PBEsol gives RuCs<sub>2</sub>Cl<sub>6</sub> in Fm-3m (uniaxial strain ε = -0.75% along [001]) a ρ of 3.758 g/cc, a mean NN distance of 2.599 angstrom, a shortest center-to-vertex distance in the Cs coordination polyhedron of 3.564 angstrom, a longest Cs bond length in the first coordination shell of 3.581 angstrom and an average transverse strain of 0.250 %.